Calculated properties

Ga₃Se₂S (#156), phosphorus incorporated on the sulfur sublattice (site 2 of 2), on 1 of 6 sublattice sites by HSE06+D3(BJ) → theoretical largest eigenvalue gap in the neighborhood of the Fermi level 1.356 eV, theoretical energy gap between occupied and unoccupied states 0.000 eV, largest local magnetic moment (spin contribution) 0.228 Bohr magnetons
SrYCuSe₃ (strontium yttrium copper selenide) (#63) by HSE → theoretical largest eigenvalue gap in the neighborhood of the Fermi level 1.912 eV, theoretical energy gap between occupied and unoccupied states 1.912 eV
ordered ZnS₀.₅Te₀.₅ (#160) by GGA-PBEsol → theoretical largest eigenvalue gap in the neighborhood of the Fermi level 0.261 eV, theoretical energy gap between occupied and unoccupied states 0.261 eV [expt.: ZnS0.5Te0.5 (alloy): band gap 2.36 eV]
CdSiPAs (#24), boron incorporated on the silicon sublattice, on 1 of 10 sublattice sites by r2SCAN+SOC → theoretical largest eigenvalue gap in the neighborhood of the Fermi level 1.401 eV, theoretical energy gap between occupied and unoccupied states 0.000 eV
InGa₇Se₅S₃ (#156), neutral sulfur vacancy (site 2 of 3), 48 atoms per supercell by r2SCAN0 → theoretical largest eigenvalue gap in the neighborhood of the Fermi level 2.104 eV, theoretical energy gap between occupied and unoccupied states 2.104 eV
ordered In₀.₅Al₀.₅N (#8) by evGW0@r2SCAN → theoretical largest eigenvalue gap in the neighborhood of the Fermi level 2.460 eV, theoretical energy gap between occupied and unoccupied states 2.460 eV [expt.: In0.5Al0.5N (alloy, wurtzite, P63mc): optical gap 2.56 eV (film, sputtered on sapphire, degenerate n-type 10^20-10^21 cm-3, Burstein-Moss shifted)]
CuI (copper iodide), neutral iodine-on-copper antisite in a sheet, 36 atoms per supercell by HSE (remark: doubtful: a label or description may not fit the structure that was computed) → theoretical largest eigenvalue gap in the neighborhood of the Fermi level 2.035 eV, total spin moment per cell 2 Bohr magnetons, largest local magnetic moment (spin contribution) 0.588 Bohr magnetons
Cs₂IrPdO₆ (cesium iridium palladium oxide) (#164) by HLE17 (remark: not the ground state) → theoretical largest eigenvalue gap in the neighborhood of the Fermi level 0.776 eV, theoretical energy gap between occupied and unoccupied states 0.776 eV